## clean (111) surface of copper, H2 adsorbed on a full inhibitor layer of butylphosphonic acid (bound by BuPO3H2 → PC4H10O3* + ½ H2; 5.4 per nm²), slab cell with a surface area of 1.48 nm²
rev-vdW-DF2//r²SCAN+rVV10 results
remark: r2SCAN+rVV10 missed its lab check on layers' densities and losses; includes a rearrangement of the surface
molecular adsorption energy (negative if bound): -0.04 eV

## amorphous HfO2 with 6.7 OH/nm², bis(ethylcyclopentadienyl)ruthenium adsorbed on a full inhibitor layer of butylphosphonic acid (bound by BuPO3H2 + OH* → PC4H10O3* + H2O; 3.3 per nm²), slab cell with a surface area of 1.19 nm²
r²SCAN+rVV10 results
remark: not checked against measurements; one patch of a glass that a learned potential made
molecular adsorption energy (negative if bound): -0.79 eV

## amorphous SiO2 with 4.1 OH/nm², isopropoxodimethylaluminium adsorbed on a full inhibitor layer of (dimethylamino)trimethylsilane (bound by SiMe3(NMe2) + H* → SiC3H9* + C2H7N; 2.8 per nm²), slab cell with a surface area of 1.45 nm²
ωB97M-V//r²SCAN+rVV10 results
remark: not checked against measurements; one patch of a glass that a learned potential made; the slab has a lower form
molecular adsorption energy (negative if bound): -0.75 eV

## clean (110) surface of molybdenum, bis(ethylbenzene)molybdenum adsorbed on a full inhibitor layer of acetylacetone (enol) (bound by Hacac → C5H7O2* + ½ H2; 3.3 per nm²), less one molecule per cell,, slab cell with a surface area of 1.54 nm²
optB88-vdW//r²SCAN+rVV10 results
remark: not checked against measurements
molecular adsorption energy (negative if bound): -1.11 eV

## amorphous Al2O3 with 7.2 OH per nm², MoO2Br2 adsorbed, 1.11 nm² cell
optB88-vdW//r²SCAN+rVV10 results
remark: not checked against measurements; includes a surface proton's move; one patch of a glass that a learned potential made; the slab has a lower form
molecular adsorption energy (negative if bound): -1.64 eV

## clean (0001) surface of ruthenium, tricarbonyl(trimethylenemethane)ruthenium adsorbed on a full inhibitor layer of benzotriazole (bound by benzotriazole → C6H5N3*; 1.9 per nm²), less one molecule per cell,, slab cell with a surface area of 1.57 nm²
r²SCAN+rVV10 results
remark: not checked against measurements
molecular adsorption energy (negative if bound): -3.78 eV

## bare W(110), tetrakis(tert-butoxo)hafnium adsorbed on a full inhibitor layer of butanal (bound by butanal → C4H7O* + ½ H2; 4.0 per nm²), less one molecule per cell,, 1.48 nm² cell
r²SCAN+rVV10 results
remark: not checked against measurements
molecular adsorption energy (negative if bound): -1.15 eV

## bare TiN(100), bis(ethylbenzene)molybdenum adsorbed on a full inhibitor layer of 3-hexyne (bound by hexyne → C6H9* + ½ H2; 2.8 per nm²), 1.78 nm² cell
rev-vdW-DF2//r²SCAN+rVV10 results
remark: not checked against measurements; a structure isn't fully relaxed; its electronic state is in doubt
molecular adsorption energy (negative if bound): -0.72 eV

## amorphous Ta2O5 with 4.7 OH/nm², dimethylbis(methylcyclopentadienyl)hafnium adsorbed, slab cell with a surface area of 1.27 nm²
r²SCAN+rVV10 results
remark: not checked against measurements; one patch of a glass that a learned potential made; the slab has a lower form
molecular adsorption energy (negative if bound): -1.45 eV

## bare tetragonal W2N(001), of the β-Mo2N type, (dimethylamino)trimethylsilane adsorbed, slab cell with a surface area of 1.46 nm²
r²SCAN+rVV10 results
remark: not checked against measurements; the slab has a lower form
molecular adsorption energy (negative if bound): -1.76 eV

## amorphous Si3N4 with 4.3 NH2 and 4.3 NH per nm², tricarbonyl(trimethylenemethane)ruthenium adsorbed on a full inhibitor layer of benzenethiol (bound by PhSH + NH2* → C6H5S* + NH3; 3.4 per nm²), less one molecule per cell,, 1.16 nm² cell
r²SCAN+rVV10 results
remark: not checked against measurements; one patch of a glass that a learned potential made; the slab has a lower form
molecular adsorption energy (negative if bound): -0.52 eV

## Si(100)-(2×1) with two Cl per dimer, one on each dimer atom, Si2H6 adsorbed, slab cell with a surface area of 1.18 nm²
HSE06-D3(BJ)//r²SCAN+rVV10 results
remark: not checked against measurements; a lower, reacted state exists
molecular adsorption energy (negative if bound): -0.30 eV

## amorphous TiO2 with 4.1 OH/nm², H2O adsorbed on a full inhibitor layer of butylphosphonic acid (bound by BuPO3H2 + OH* → PC4H10O3* + H2O; 3.4 per nm²), slab cell with a surface area of 1.46 nm²
r²SCAN+rVV10 results
remark: this method missed its lab check on layers' densities and losses; one patch of a glass that a learned potential made
molecular adsorption energy (negative if bound): -0.68 eV

## hydrogen-passivated Si0.5Ge0.5(100)-(2×1) surface with a single H on every dimer atom, butanethiol adsorbed, slab cell with a surface area of 1.22 nm²
optB88-vdW//r²SCAN+rVV10 results
remark: not checked against measurements; one random arrangement of the alloy
molecular adsorption energy (negative if bound): -0.51 eV

## (3 NH2 + 1 NH3) per 4 top Al atoms on AlN(0001), (ethylcyclopentadienyl)(pyrrolyl)ruthenium adsorbed, slab cell with a surface area of 1.00 nm²
rev-vdW-DF2//r²SCAN+rVV10 results
remark: not checked against measurements; the polar slab has an unscreened field
molecular adsorption energy (negative if bound): -0.71 eV

## m-ZrO2(-111) hydroxylated with 4.5 bridging OH nm⁻², (cyclopentadienyl)trimethoxohafnium adsorbed, slab cell with a surface area of 1.33 nm²
ωB97M-V//r²SCAN+rVV10 results
remark: not checked against measurements; includes a rearrangement of the surface
molecular adsorption energy (negative if bound): -3.74 eV